First-principles data

| Compound | Case | Theory | Remark | Result |
|---|---|---|---|---|
| isolated system of one neutral sodium atom and one neutral germanium atom | lowest potential curve found, separated-atom asymptote set to zero | scalar-relativistic PBE0 | not checked against measurements | interaction energy (0.45 Å apart) 958.2 eV; interaction energy (0.5 Å apart) 706.3 eV; interaction energy (0.6 Å apart) 413.5 eV; interaction energy (0.7 Å apart) 251.8 eV; interaction energy (0.8 Å apart) 150.5 eV; interaction energy (0.9 Å apart) 90.93 eV |
| an isolated pair of neutral Tc and Pb atoms | lowest electronic state found, relative to the separate atoms | scalar-relativistic CCSD(T) | not checked against measurements; lacks spin-orbit coupling, which matters here; less sure, as one determinant describes the pair poorly | interaction energy (1.5 Å apart) 38.11 eV; interaction energy (2 Å apart) 2.636 eV |